DFT results

formula & system & method & remark & standard Gibbs energy difference (products − reactants) at 25 °C [kJ mol⁻¹] \\
\hline
aqueous conversion of [Ni(NH3)5(H2O)]²⁺ (octahedral, triplet) to [Ni(NH3)5]²⁺ (square pyramidal, triplet) & equation balanced using liquid H2O & ωB97M-V/SMD//B3LYP-D4 with no outer waters & not checked against measurements & 16.1 \\